Calculated properties

| Crystal | Symmetry | measured | Theory | Remark | Result |
|---|---|---|---|---|---|
| Mn5ZnGa4 | #123 | - | r2SCAN meta-GGA | the magnetic order is undecided | largest atomic moment 3.50 μB; magnetisation 0.28 T; size of the spin polarisation at Fermi level 16 %; lead of parallel spins over the best other order -53 meV per magnetic atom |
| VTeI | #119 | - | r2SCAN meta-GGA | the magnetic order is undecided | largest atomic moment 2.06 μB; magnetisation 0.26 T |
| MgFeBr4 | #166 | - | r²SCAN+U | the magnetic order is undecided | largest atomic moment 3.66 μB; magnetisation 0.28 T; lead of parallel spins over the best other order 0.0 meV per magnetic atom |
| Ba2Cr2Ti4O13 | #12 | - | r²SCAN+U | - | largest atomic moment 2.35 μB; magnetisation 0.00 T; lead of parallel spins over the best other order -6 meV per magnetic atom |
| Cr2TiTe4 | C2/m | - | r²SCAN+rVV10 | - | largest atomic moment 3.38 μB; magnetisation 0.53 T; size of the spin polarisation at Fermi level 100 %; lead of parallel spins over the best other order 31 meV per magnetic atom |
| LiMnTiO4 | #74 | - | r²SCAN+U | - | largest atomic moment 3.34 μB; magnetisation 0.00 T; lead of parallel spins over the best other order -47 meV per magnetic atom |
| distorted trirutile CrTa2O6 | - | - | r²SCAN+U | - | largest atomic moment 3.07 μB; magnetisation 0.00 T; lead of parallel spins over the best other order -3 meV per magnetic atom |
| CrCo3 | #187 | - | r2SCAN meta-GGA | - | largest atomic moment 1.90 μB; magnetisation 1.13 T; size of the spin polarisation at Fermi level 31 %; lead of parallel spins over the best other order 44 meV per magnetic atom |
| Li8CoO6 | P63cm | - | r²SCAN+U | - | largest atomic moment 2.99 μB; magnetisation 0.42 T; lead of parallel spins over the best other order 1 meV per magnetic atom |
| Hf3TiN2 | C2/m | - | r2SCAN meta-GGA | the magnetic order is undecided | largest atomic moment 0.39 μB; magnetisation 0.00 T; size of the spin polarisation at Fermi level 0.00 %; lead of parallel spins over the best other order -3 meV per magnetic atom |
| Cr4GeSe8 | #216 | - | r2SCAN meta-GGA | the magnetic order is undecided | largest atomic moment 2.88 μB; magnetisation 0.00 T; size of the spin polarisation at Fermi level 0.00 %; lead of parallel spins over the best other order -1 meV per magnetic atom |
| Ac5Ir2O12 | C2/m | - | r2SCAN meta-GGA | - | largest atomic moment 0.60 μB; magnetisation 0.00 T; lead of parallel spins over the best other order -28 meV per magnetic atom |
| YTi2O5 | #31 | - | r²SCAN+U | - | largest atomic moment 0.59 μB; magnetisation 0.00 T |
| Ti3MnCo4 | #229 | - | r2SCAN meta-GGA | - | largest atomic moment 3.41 μB; magnetisation 0.76 T; size of the spin polarisation at Fermi level 78 %; lead of parallel spins over the best other order 111 meV per magnetic atom |
| Mn2Pd3 | I4/mmm | Mn2Pd3 (phase not stated): ordered moment 4.1 μB (for Mn, neutron diffraction) | r2SCAN meta-GGA | - | largest atomic moment 4.08 μB; magnetisation 0.00 T; size of the spin polarisation at Fermi level 0.00 %; lead of parallel spins over the best other order -151 meV per magnetic atom |
| Ba7In3O2 | #65 | - | r2SCAN meta-GGA | the magnetic order is undecided | largest atomic moment 0.17 μB; magnetisation 0.02 T; size of the spin polarisation at Fermi level 35 % |
| MnSn3 | #2 | - | r2SCAN meta-GGA | the magnetic order is undecided | largest atomic moment 3.76 μB; magnetisation 0.00 T; size of the spin polarisation at Fermi level 0.00 %; lead of parallel spins over the best other order -2 meV per magnetic atom |
| orthorhombic ErMnO3 | - | - | r²SCAN+U | 4f moments left out | largest atomic moment 3.34 μB; magnetisation 0.84 T; lead of parallel spins over the best other order 4 meV per magnetic atom |
| ScTiO | #74 | - | r2SCAN meta-GGA | the magnetic order is undecided | largest atomic moment 0.09 μB; magnetisation 0.07 T; size of the spin polarisation at Fermi level 1 %; lead of parallel spins over the best other order 2 meV per magnetic atom |
| FeVSbO6 | P42nm | - | r²SCAN+U+rVV10 | - | largest atomic moment 4.00 μB; magnetisation 0.00 T; lead of parallel spins over the best other order -27 meV per magnetic atom |
| Ba4Mg | #139 | - | r²SCAN+rVV10 | - | largest atomic moment 0.22 μB; magnetisation 0.00 T; size of the spin polarisation at Fermi level 0.00 %; lead of parallel spins over the best other order -8 meV per magnetic atom |
| Tm5Zn2Te2 | #64 | - | r²SCAN+rVV10 | 4f moments left out; the magnetic order is undecided | largest atomic moment 0.06 μB; magnetisation 0.04 T; size of the spin polarisation at Fermi level 42 %; lead of parallel spins over the best other order 1 meV per magnetic atom |
| Pt2MnAl | I4/mmm | - | r2SCAN meta-GGA | the magnetic order is undecided | largest atomic moment 4.02 μB; magnetisation 0.00 T; size of the spin polarisation at Fermi level 0.00 %; lead of parallel spins over the best other order -2 meV per magnetic atom |
| TiFeSb | #216 | - | r2SCAN meta-GGA | - | largest atomic moment 2.06 μB; magnetisation 0.21 T; size of the spin polarisation at Fermi level 85 % |